Computed values

r²SCAN+rVV10 run on MgSe2O5 (Pbcn) finished: G = 40 GPa, modulus of elasticity = 101 GPa
HSEsol run on orthorhombic silver gold iodide AgAu4I5 (C222_1) finished: static dielectric constant κ = 6
DFT-HSE06 run on AgCdGa6Te10 (C2) finished: calculated electronic band gap = 1.7 eV
DFT-r2SCAN run on ScRu2Sb (Fm-3m) finished: mass density = 9.59 g cm⁻³, E_hull (compound itself excluded from the hull) = -97 meV atom⁻¹, cohesive energy of the solid = 5.45 eV/atom
r²SCAN+rVV10 run on trigonal As2BrCa2Pr (P-3m1) finished: G = 29 GPa, modulus of elasticity = 73 GPa
HSE06+D3 run on CaSi2 (P63/mmc) finished: calculated electronic band gap = 0.0 eV; vs experiment: CaSi2 (Cc type, tetragonal): band gap 0 eV (a metal, no gap)
BSE on r²SCAN run on (NO)F·3HF (Cc) finished: O K-edge linear dichroism = 11.64 Mb, energy of the first O K-edge peak below the conduction band minimum (BSE) = 7.4 eV
r²SCAN, harmonic run on cubic cesium protactinium oxide CsPaO3 (Pm-3m) finished: lowest zone-centre optical mode frequency calculated with r2SCAN (negative if imaginary) = 111 cm⁻¹, maximum Γ-point phonon frequency ω_max (r²SCAN, no non-analytic term correction) = 326 cm⁻¹, lowest cell-doubling phonon frequency (r2SCAN, negative if imaginary) = 78 cm⁻¹, r²SCAN minimum phonon frequency (negative if imaginary, otherwise set to 0) = 0 cm⁻¹, highest phonon frequency calculated with r2SCAN = 753 cm⁻¹, phonon DOS centroid (r2SCAN) = 232 cm⁻¹